Simulation summary

TPSS predicts that Sr₃IrO₆ (Fm-3m) has a net magnetic moment μ of 0.29 μ_B/atom.

PBEsol gives Fe₇Co (I4/mmm) a net magnetic moment μ of 2.22 μ_B/atom.

PBEsol+SOC predicts that W₂MnTe₄Se₂ (P3m1) (remark: not the ground state) has a net magnetic moment μ of 0.28 μ_B/atom.

LDA predicts that YCoC (P4₂/mmc) has a net magnetic moment μ of 0.06 μ_B/atom.

GAM predicts that ZrFeCo₄ (F-43m) (-1.2% (001) biaxial strain) has a net magnetic moment μ of 1.38 μ_B/atom.

HSE06 gives CoCu₁₁ (C2/m) (+4.5% (010) biaxial strain) a net magnetic moment μ of 0.17 μ_B/atom.

r²SCAN predicts that Tl₂RuCl₂Br₄ (C2/m) (ε_biax = -2.25% in the (010) plane, all other strains zero) has a net magnetic moment μ of 0.22 μ_B/atom.

PBEsol+U gives beta-Pu₂O₃ (uniaxial strain ∥ [11-20]: +3.6%) a net magnetic moment μ of 2.00 μ_B/atom.

HSE06 gives TlCrO2Cl2 (Pmm2) (spins alternating (100) planes) a net magnetic moment μ of 0.00 μ_B/atom.

rev-vdW-DF2+U gives Nb₃NiO₈ (Cm) a net magnetic moment μ of 0.17 μ_B/atom.

r²SCAN predicts that CoNiInSb (Pmma) (+3% (100) biaxial strain) has a net magnetic moment μ of 0.29 μ_B/atom.

PBEsol predicts that a 2D slab of CoCrS₂Br₂ (uniaxially strained by +1% along a shortest lattice vector) has a net magnetic moment μ of 0.50 μ_B/atom.

MS0 predicts that Sr₂RhCoN (P4/mmm) (remark: doubtful: the cell isn't fully relaxed) has a net magnetic moment μ of 0.46 μ_B/atom.

LAK gives MgTaCo₂ (Fm-3m) (keeping the MgZrCo₂ lattice) a net magnetic moment μ of 0.29 μ_B/atom.

PBEsol predicts that CoPt₂Ni₅ (I4/mmm) has a net magnetic moment μ of 0.69 μ_B/atom.

rev-vdW-DF2 gives NbMo₂Se₄Te₂ (P-6m2) (uniaxial strain ∥ [11-20]: +1.6%) a net magnetic moment μ of 0.00 μ_B/atom.

HSE06 gives RhCuF₆ (C2/m) (ordered C2/m structure with 33% unlike-atom pairs) a net magnetic moment μ of 0.25 μ_B/atom.

HISS predicts that Ni7Co (R-3m) (remark: doubtful: the cell isn't fully relaxed) has a net magnetic moment μ of 1.19 μ_B/atom.

HSE06 gives CrPt2Cd (P4/mmm) (+2.4% uniaxial strain along [110]) a net magnetic moment μ of 0.00 μ_B/atom.

TASK gives CoNb₂O₆ (P4₂/mnm) a net magnetic moment μ of 0.33 μ_B/atom.

In the lab, Co0.25Ni0.75 (alloy, fcc, Fm-3m) shows a saturation moment per atom of 0.876 μB (298 K). LDA gives CoNi₃ (I4/mmm) a net magnetic moment μ of 0.85 μ_B/atom.

TASK predicts that Ca₄Co₃Ir₃Pb₂ (R-3m) (+1% (0001) biaxial strain) has a net magnetic moment μ of 0.38 μ_B/atom.

LDA gives Co₂PtPd (P4/mmm) (uniaxial strain ∥ [001]: +1%) a net magnetic moment μ of 1.08 μ_B/atom.

r2SCAN+rVV10 gives BaSr₂Co₃O₆ (C2) a net magnetic moment μ of 0.75 μ_B/atom.